| crystal | space group | theory | electronic density of states near the Fermi level (within about 0.4 eV) [states/eV per atom] |
|---|---|---|---|
| NiAs-type AlP | P63/mmc | DFT-LDA | 0.193 |